Computed values

compound; system; theory; remark; result
a single H adatom on Cu(110); -; r2SCAN+rVV10; -; "d_TS(ad–Cu), shortest, lowest-barrier hop 1.67 Å; vertical distance above the clean surface's outermost atom at the saddle of the minimum-barrier hop 0.43 Å; q_Bader at the saddle point of the easiest hop -0.27 e; adatom local spin magnetic moment, magnitude, by Hirshfeld analysis at the saddle of the minimum-barrier hop 0.00 μ_B"
adsorbate-free Ru(0001); Al atom (bonded to 3 C, and to 3 Ru of the surface) of intact adsorbed AlMe3, coverage 0.99 per nm²; r2SCAN ΔSCF on r2SCAN+rVV10 geometries; "not checked against measurements; at best metastable, as a reacted form is lower"; "core-level Al 2p3/2 binding-energy shift (relative to Al bonded to 3 C in gaseous AlMe3, after adding the adsorbate-free surface's work function) -1.67 eV; initial-state part of the Al 2p3/2 shift (relative to Al bonded to 3 C in gaseous AlMe3, after adding the adsorbate-free surface's work function) 1.41 eV; final-state (screening) part of the Al 2p3/2 shift (relative to Al bonded to 3 C in gaseous AlMe3, after adding the adsorbate-free surface's work function) -3.08 eV"
wurtzite AlN co-doped with Zn (8.33% of cation sites) and Zr (8.33% of cation sites); stress-free, one quasi-random Al40Zn4Zr4N48 cell, lowest unconstrained path found for polarization reversal in 48 formula units; r2SCAN+rVV10; not checked against measurements; energy barrier for polarization reversal 85.4 meV per formula unit
bare rutile TiO2(110); ordered monolayer of the phosphonic acid C8H19O3P (R-PO(OH)2 → RPO3H* + H*, R = octyl, H* on a surface anion), 5.23 molecules per nm², 2 per cell; optB88-vdW on rev-vdW-DF2 geometries; "this kind of calculation missed its lab check; sensitive to the slab's thickness; such changes were mostly too negative; not every molecule is bonded to the surface; protons moved, so the layer isn't quite the equation's product"; work function shift relative to the uncoated surface, from the vacuum potential step in the absence of band bending -1.15 eV